Computed values

GFN1-xTB (tight binding) run on Ga6PAs5 (space group Cm, #8) finished: mean atomic volume = 24 Å3/atom
CHGNet 0.3.0 (machine-learned potential) run on TaBiSn2O6 (space group I4/m, #87) finished: mean atomic volume = 15 Å3/atom
SevenNet-l3i5 (machine-learned potential) run on Zn6SSe5 (space group R3, #146) finished: mean atomic volume = 23 Å3/atom
PET-MAD-S 1.6+D3(BJ) (machine-learned potential) run on Mo4S3Se3Te2 (space group Pm) finished: mean atomic volume = 21 Å3/atom